Calculated properties

1. KPH in P1: r2SCAN meta-GGA (remark: doubtful: two programs disagree under PBEsol) volume 25.3 Å³/atom